Computed values

gaseous HfClBr, name: bromochlorohafnium
functional: r2SCAN-D4//ωB97X-D3(BJ)
remark: not checked against measurements
vertical ionisation energy (VIE): 8.12 eV
first adiabatic ionization energy: 7.29 eV
electron affinity (vertical): 1.22 eV
adiabatic electron affinity: 1.27 eV
vertical electron detachment energy of the anion: 1.37 eV

gaseous ZrClI, name: chloroiodozirconium
functional: ωB97M-V//ωB97X-D3(BJ)
remark: not a one-electron transition, so may not be a spectrum's first strong band
vertical ionisation energy (VIE): 7.34 eV

gaseous Co(iPr-amd), name: (N,N'-diisopropylacetamidinato)cobalt
functional: r2SCAN-D4//ωB97X-D3(BJ)
remark: not checked against measurements
vertical ionisation energy (VIE): 5.97 eV
first adiabatic ionization energy: 5.73 eV
electron affinity (vertical): 0.55 eV

gaseous CoCl2(C2H4), name: dichloro(ethylene)cobalt
functional: r2SCAN-D4//ωB97X-D3(BJ)
remark: not checked against measurements
vertical ionisation energy (VIE): 8.97 eV
electron affinity (vertical): 2.16 eV
adiabatic electron affinity: 2.81 eV
vertical electron detachment energy of the anion: 3.05 eV

gaseous GeBr2I, name: dibromoiodogermyl radical
functional: ωB97M-V//ωB97X-D3(BJ)
remark: not checked against measurements
vertical ionisation energy (VIE): 8.81 eV
first adiabatic ionization energy: 7.95 eV
adiabatic electron affinity: 3.84 eV

gaseous P(SH)2, name: bis(sulfanyl)phosphorus
functional: ωB97M-V//ωB97X-D3(BJ)
remark: not checked against measurements
vertical ionisation energy (VIE): 7.47 eV
first adiabatic ionization energy: 7.29 eV
electron affinity (vertical): 0.87 eV
adiabatic electron affinity: 1.71 eV
vertical electron detachment energy of the anion: 2.09 eV

gaseous Bi(SH), name: (sulfanyl)bismuth
functional: r2SCAN-D4//ωB97X-D3(BJ)
remark: not checked against measurements
vertical ionisation energy (VIE): 7.78 eV
first adiabatic ionization energy: 7.81 eV
electron affinity (vertical): 1.25 eV
adiabatic electron affinity: 1.36 eV
vertical electron detachment energy of the anion: 1.36 eV

gaseous ZrCl2(NMe2), name: dichloro(dimethylamido)zirconium
functional: ωB97M-V//ωB97X-D3(BJ)
remark: not checked against measurements
vertical ionisation energy (VIE): 6.93 eV
first adiabatic ionization energy: 6.82 eV
electron affinity (vertical): 0.71 eV
adiabatic electron affinity: 0.83 eV
vertical electron detachment energy of the anion: 0.86 eV

gaseous Hf(MeCp)(NMe2), name: (dimethylamido)(methylcyclopentadienyl)hafnium
functional: PBE0-D3(BJ)//ωB97X-D3(BJ)
remark: not checked against measurements; a ground state's spin is unsure
vertical ionisation energy (VIE): 5.94 eV
IE_ad (rearranged cation structure): 5.26 eV
electron affinity (vertical): 0.27 eV
adiabatic electron affinity: 0.32 eV

gaseous Ir(Me-amd)(cod), name: (1,5-cyclooctadiene)(N,N'-dimethylacetamidinato)iridium
functional: B2GP-PLYP-D3(BJ)//ωB97X-D3(BJ)
remark: not checked against measurements
vertical ionisation energy (VIE): 6.86 eV
first adiabatic ionization energy: 6.68 eV

gaseous AlH3(CO), name: carbonyltrihydridoaluminium
functional: r2SCAN-D4//ωB97X-D3(BJ)
remark: not checked against measurements
vertical ionisation energy (VIE): 10.51 eV
adiabatic ionization energy (cation is a weakly bound complex of fragments): 8.82 eV
adiabatic electron affinity: 0.91 eV
vertical electron detachment energy of the anion: 1.73 eV

gaseous AlHI, name: hydridoiodoaluminium
functional: B2GP-PLYP-D3(BJ)//ωB97X-D3(BJ)
remark: not checked against measurements
vertical ionisation energy (VIE): 7.89 eV
electron affinity (vertical): 1.21 eV
adiabatic electron affinity: 1.76 eV
vertical electron detachment energy of the anion: 2.12 eV

gaseous OsOCl2, name: dichlorooxoosmium
functional: r2SCAN-D4//ωB97X-D3(BJ)
remark: not checked against measurements
vertical ionisation energy (VIE): 8.91 eV
first adiabatic ionization energy: 8.82 eV
electron affinity (vertical): 1.98 eV
adiabatic electron affinity: 2.30 eV
vertical electron detachment energy of the anion: 2.42 eV

gaseous Si(O)H2, name: dihydridooxosilicon
functional: PBE0-D3(BJ)//ωB97X-D3(BJ)
vertical ionisation energy (VIE): 10.69 eV

gaseous InMe(NH3), name: ammine(methyl)indium
functional: CCSD(T)//ωB97X-D3(BJ)
remark: not checked against measurements
vertical ionisation energy (VIE): 6.89 eV
first adiabatic ionization energy: 6.64 eV

gaseous Ti(NEtMe)4, name: tetrakis(ethylmethylamido)titanium
functional: r2SCAN-D4//ωB97X-D3(BJ)
remark: not checked against measurements
vertical ionisation energy (VIE): 6.66 eV
first adiabatic ionization energy: 6.38 eV
adiabatic electron affinity: 0.19 eV
vertical electron detachment energy of the anion: 0.60 eV

gaseous CHF2OCH3, name: difluoromethyl methyl ether
functional: ωB97M-V//ωB97X-D3(BJ)
vertical ionisation energy (VIE): 11.72 eV
first adiabatic ionization energy: 10.95 eV

gaseous MoF2Cl2, name: dichlorodifluoromolybdenum
functional: ωB97M-V//ωB97X-D3(BJ)
remark: not checked against measurements
vertical ionisation energy (VIE): 9.52 eV
first adiabatic ionization energy: 9.19 eV
electron affinity (vertical): 1.57 eV
adiabatic electron affinity: 2.69 eV
vertical electron detachment energy of the anion: 3.79 eV

gaseous NbO(OMe), name: methoxooxoniobium
functional: ωB97M-V//ωB97X-D3(BJ)
remark: not checked against measurements
vertical ionisation energy (VIE): 7.19 eV
first adiabatic ionization energy: 6.97 eV

gaseous SnMe(vinyl), name: methyl(vinyl)tin
functional: ωB97M-V//ωB97X-D3(BJ)
remark: not checked against measurements
vertical ionisation energy (VIE): 8.04 eV
first adiabatic ionization energy: 7.69 eV
electron affinity (vertical): 0.73 eV
adiabatic electron affinity: 0.86 eV
vertical electron detachment energy of the anion: 0.90 eV

gaseous SiCl(OH)2, name: chlorodihydroxosilicon
functional: ωB97M-V//ωB97X-D3(BJ)
remark: not checked against measurements
vertical ionisation energy (VIE): 8.48 eV
first adiabatic ionization energy: 7.02 eV
electron affinity (vertical): 1.13 eV
adiabatic electron affinity: 2.16 eV
vertical electron detachment energy of the anion: 3.31 eV

gaseous HfF4(NMe3), name: tetrafluoro(trimethylamine)hafnium
functional: ωB97M-V//ωB97X-D3(BJ)
remark: not checked against measurements
vertical ionisation energy (VIE): 10.83 eV
adiabatic ionization energy (cation is a weakly bound complex of fragments): 8.76 eV

gaseous Zr(OiPr)2, name: diisopropoxozirconium
functional: ωB97M-V//ωB97X-D3(BJ)
remark: not checked against measurements; a ground state's spin is unsure; spin-contaminated
vertical ionisation energy (VIE): 5.77 eV
first adiabatic ionization energy: 5.59 eV
electron affinity (vertical): 0.22 eV
adiabatic electron affinity: 0.65 eV

gaseous Si(nPr)F3, name: trifluoro(propyl)silane
functional: r2SCAN-D4//ωB97X-D3(BJ)
remark: not checked against measurements
vertical ionisation energy (VIE): 11.21 eV
first adiabatic ionization energy: 10.22 eV